Calculated properties

hybrid DFT (HSE06) predicts that Nb1 Sc1 Si1(100) in I4/mmm (7.7 Å film) (remark: doubtful: it includes the strain energy of another functional's geometry) has a surface energy per unit area of 2.06 J/m^2. BEEF-vdW predicts that Ag3 Co1 Cu2 in P3m1 has a magnetic moment of 0.27 Bohr magnetons per atom. DFT-PBEsol gives La2 Sr1(110) in I4/mmm (10.6 Å film) a surface energy per unit area of 0.67 J/m^2. vdW-DF2 predicts that a sheet of HfSeTe in P-3m1 (2 layers) has a valence band maximum below the vacuum level of 5.06 eV. DFT (r2SCAN) predicts that the neutral oxygen vacancy (V_{O}) (site 1 of 3) in Mg5 O6 Zn1 in P-3m1 (48-atom cell) has an average outward displacement of the defect's nearest neighbors of 0.012 Å and a largest displacement of a host atom of 0.013 Å. r2SCAN-L gives Al1 C3 Mo2 Ti2 in P3m1 (remark: doubtful: it includes the strain energy of another functional's geometry) a ΔHf of -0.55 eV per atom. PET-OMat-S (machine-learned potential) predicts that Ge3 La1 Ni1 in I4mm has a cell volume per atom of 19.1 Å³ per atom. hybrid DFT (HSE06) predicts that a film, in (001) orientation, of O3 Si1 V1 (about 10 Å thick (on the ordered crystal's own axes), with S for the outermost O) has a magnetic moment of 0.60 Bohr magnetons per atom. DFT (r2SCAN) predicts that a film, in (11-20) orientation, of C1 Mo1 Ti1 (about 8 Å thick, with Al for the outermost Ti) has a work function φ of 4.08 eV. DFT (r2SCAN) predicts that Cs2Pt2NiSe4 in Fmmm has a cell volume per atom of 29.2 Å³ per atom. HSEsol gives a film, in (100) orientation, of Co2 Hf2 Ir1 (about 10 Å thick (on the ordered crystal's own axes), with Ru for the outermost Co) a theoretical E_gap of 0.00 eV. DFT (r2SCAN) predicts that titanium at the niobium position (Ti_{Nb}) in Nb1 Ta1 W2 in F-43m (1 in 8) has an energy of substitution of 0.13 eV. hybrid DFT (HSE06) predicts that Bi substituting for Cd in CdAs2 in I4122 (1 in 8) (remark: doubtful) has a net spin magnetisation per cell of 0.250 μ_B and a largest on-site spin moment of 0.070 μ_B. hybrid DFT (HSE06) gives Ti2Ni2Sn in P42/mnm a DOS within ~0.4 eV of EF of 0.345 states/eV per atom. DFT (r2SCAN) predicts that Nb substituting for Fe in FePt3 in P4/mmm (1 in 8) has a lattice parameter along the a axis of 3.904 Å, a c-axis length of 3.880 Å, a doped-site bond distance d_avg, averaged over the 12 nearest neighbours of 2.759 Å and a ΔV_atom/V_atom of 0.917 %. hybrid DFT (HSE06) gives Ba1 Nb2 O8 Sn1(100) in C2/m (13.5 Å film) an average nearest-neighbour interatomic distance of 1.896 Å, a slab thickness between the outermost nuclei of 12.77 Å and a shortest interatomic distance of 1.722 Å. MACE-MPA-0 (machine-learned potential) gives Ti substituting for V in V2AlC MAX phase in P63/mmc (1 in 16) an energy of substitution of -0.40 eV. hybrid DFT (HSE06) gives Zr substituting for Sc in ScTiCu4Al2 in Fddd (1 in 4) a DOS within ~0.4 eV of EF of 0.261 states/eV per atom. DFT (LDA) predicts that Au2 Cu2 Pd1 Zn2 in C2/m has a DOS within ~0.4 eV of EF of 0.298 states/eV per atom. vdW-DF gives the neutral copper vacancy (V_{Cu}) (site 2 of 2) in Ag1 Al4 Cu3 Ti4 in Amm2 (36-atom cell) a DOS within ~0.4 eV of EF of 0.806 states/eV per atom, a spin polarization ratio near the Fermi energy of -5.48 %, a net spin magnetisation per cell of 12.19 μ_B and a largest on-site spin moment of 1.083 μ_B. mBEEF gives Ge2 Pt1 Rh1(010) in Pmn2_1 (11.1 Å film) a work function φ of 4.90 eV. r2SCAN+rVV10 predicts that a neutral silver antisite on the tin site (Ag_{Sn}) in Ag3 Se3 Sn1 in R-3 (28-atom cell, from the pure elements) (remark: doubtful: it includes the strain energy of another functional's geometry) has a formation energy E_f of 0.82 eV. DFT (r2SCAN) gives arsenic at the germanium position (As_{Ge}) (next to 3 Ge and 1 Sn) in Ge4 Si3 Sn7 in Cm (1 in 12) a lattice parameter along the a axis of 7.472 Å, a unit-cell edge length b of 4.314 Å, a c-axis length of 24.75 Å, a doped-site bond distance d_avg, averaged over the 4 nearest neighbours of 2.655 Å and a ΔV_atom/V_atom of 0.468 %. mTASK gives Si10 Ta2 W3(100) in C2/m (12.5 Å film) a work function φ of 4.19 eV. optPBE-vdW gives Ga1 Pd9 Sn2 in P4/mmm a DOS within ~0.4 eV of EF of 0.631 states/eV per atom. PET-OMAD-S (machine-learned potential) predicts that Pt3 Sc1 Zn3 Zr2 in Amm2 has a cell volume per atom of 16.9 Å³ per atom. DFT (r2SCAN) predicts that Ru2Ni2Cu in P-3m1 has a theoretical E_gap of 0.00 eV. DFT (r2SCAN) gives Hg1 K2 Se1 Te1(100) in P2_1/m (15.9 Å film) an E_vac − E_CBM of 2.74 eV. HSEsol gives Ni2 Pd2 Zn3(10-11) in R-3m (10.5 Å film) (remark: doubtful: it includes the strain energy of another functional's geometry) a surface energy per unit area of 1.60 J/m^2. SCAN+rVV10 gives a neutral W-on-Li antisite in Li2WF6 in P-31m (27-atom cell, from the pure elements) (remark: doubtful: it includes the strain energy of another functional's geometry) a formation energy E_f of 9.50 eV. PET-MAD-S 1.6 (machine-learned potential) gives the (100) surface of In3Ga2P5 in Imm2 (8.0 Å film) a surface energy per unit area of 0.73 J/m^2. MACE-MPA-0 (machine-learned potential) predicts that barium metatantalate in C2/m (remark: without LO-TO splitting) has a highest-frequency Γ mode without LO–TO splitting of 797 cm⁻¹.